Simulation summary

Compound & Symmetry & Functional & Result \\
\hline
Cs$_2$RbCdF$_6$ & Fm$\bar{3}$m, No. 225 & r2SCAN & ⟨μ$_{spin}$(Cd)⟩ including induced moments 0.34 Bohr magnetons; ⟨μ$_{spin}$(F)⟩ including induced moments 0.11 Bohr magnetons \\
NbNiPd$_6$ & Fmmm, No. 69 & r2SCAN & V/N 15 Å³ per atom \\
Ag$_2$CuNiF$_6$ & P2$_1$/c, No. 14 & r²SCAN+U & m$_e$* 11.00 m₀ \\
FeAl$_2$SnO$_6$ & P1, No. 1 & r²SCAN+U & Néel temperature 1.6 K; MFA critical temperature T$_c$ 3.5 K; Curie-Weiss temperature θ$_{CW}$ -2.6 K; magnon bandwidth 0.50 meV; maximum magnon propagation speed 0.32 km/s; slowest spin-wave velocity v$_{sw}$ 0.06 km/s \\
WCrSi$_4$ & C2/m, No. 12 & r2SCAN & bulk modulus K 221 GPa \\
CsTl$_2$MoCl$_8$ & P2/m, No. 10 & r²SCAN+U+rVV10 shifted to the HSE06 gap & static index of refraction (electronic only) 3.06; ε$_∞$ 9.35; refractive index at 589 nm 1.83; long-wavelength refractive-index anisotropy 1.550; birefringence (λ = 589 nm) 0.766; E$_{onset}$ (direct absorption, α = 1/μm) 0.48 eV \\
K$_4$EuGe$_2$Se$_6$ & C2, No. 5 & r²SCAN+rVV10 & splitting between the top valence band and the next same-spin band 0.00 eV; depth of the opposite-spin valence-band top below the VBM 2.07 eV \\
CaSnSb$_2$ & I4/mcm, No. 140 & r²SCAN+rVV10 & ε′(633 nm) 11; imaginary part of the dielectric constant at a wavelength of 633 nm 26 \\
KLiSiP$_2$ & C2/m, No. 12 & r²SCAN shifted to the HSE06 gap & refractive index n along [010] at λ = 589 nm 2.58; real part of the refractive index at 589 nm with the electric field 36° off the a axis 2.58; refractive index at 589 nm at 45° to the c axis 2.75 \\
InZr$_4$Se$_8$ & R$\bar{3}$m, No. 166 & r²SCAN+rVV10 & modulus of elasticity in shear 23.1 GPa; tensile modulus 51.6 GPa; Poisson's ratio 0.12; density ρ 5.15 g/cm3; bulk modulus B 16.1 GPa; A$_U$ 3.0 \\
Ca3Cu2O4Br2 & I4/mmm & r²SCAN+rVV10 shifted to the HSE06 gap & E$_{onset}$ (direct absorption, α = 1/μm) 3.56 eV; theoretical onset–gap separation (E$_{onset}$ − E$_{gap}$) 0.84 eV; E$_{onset}$ (direct absorption, α = 10/μm) 3.56 eV; direct absorption coefficient at 589 nm 0.00 per μm; theoretical maximum power conversion efficiency of a 0.5 μm thick solar cell from direct absorption 0.8 % \\
Sc$_2$CSe & P6$_3$/mmc, No. 194 & r2SCAN & 3d orbital population per Sc atom (occupied states) 1.7; 2p orbital population per C atom (occupied states) 3.6; normalized first moment of the occupied C 2p projected density of states about E$_F$ -1.83 eV; 4p orbital population per Se atom (occupied states) 4.8; normalized first moment of the occupied Se 4p projected density of states about E$_F$ -3.59 eV \\